DFT results

LDA predicts that NbW4Si3C8 in P3m1 has a density of states within about 0.4 eV of the Fermi energy of 0.479 states/eV per atom.

rev-vdW-DF2 predicts that cubic SnTi₃ in Pm3̄m (ε_biax = +1.2% in the (110) plane) has a density of states within about 0.2 eV of the Fermi energy of 1.526 states/eV per atom, an average Fermi velocity of 1.823 10⁵ m/s, a strain energy per atom of 3.170 meV/atom and an average in-plane normal stress (+ tensile, − compressive) of 2.687 GPa.

HSE06+D3(BJ) gives phenanthrene (C₁₄H₁₀) a calculated minimum vertical band gap of 3.665 eV.

PET-OMAD-S+D3(BJ) (machine-learned potential) predicts that Ag2TeCl6 in R-3 (+0.5% biaxial strain in the (11-20) plane) has a V/N of 23 Å³ per atom.

r2SCAN+D3(BJ) predicts that 1T-hafnium(IV) selenide in P3̄m1 has an elastic tensor component C33 of 37.49 GPa, an elastic tensor component C44 of 10.93 GPa and a ν (Hill average) of 0.214.

r²SCAN predicts that SnC9Si2 in P-4m2 (+2.4% uniaxial strain along [110]) has a strain averaged over the two transverse directions of -0.493 %.

HSE predicts that orthorhombic Ga₃Al₅N₈ in C222 (-0.75% axial strain in the [100] direction) has a calculated energy band gap of 3.7 eV.

r²SCAN predicts that orthorhombic Hf₂AgCuK₂Te₆ in Amm2 has a strong-absorption onset (α = 10 μm⁻¹) of 1.583 eV, a spectral reflectance at 589 nm of 39.28 %, a refractive index n (λ = 589 nm) of 3.755, an imaginary part of the refractive index at 589 nm of 1.459 and an imaginary part of the refractive index at 193 nm of 1.866.